Within r2SCAN, TiNiAs2 (P-3m1, trigonal) is found to have a formation energy per atom of -0.67 eV per atom.
Within r²SCAN+rVV10, Sc3As2Se (Immm, orthorhombic) is found to have a formation energy per atom of -1.75 eV per atom.
Within r2SCAN, Pb2Pa2O7 (Cmmm) is found to have a formation energy per atom of -2.92 eV per atom.
Ca3Zn3Te2O12 garnet was studied in HSE06, where its formation energy per atom equals -1.96 eV per atom.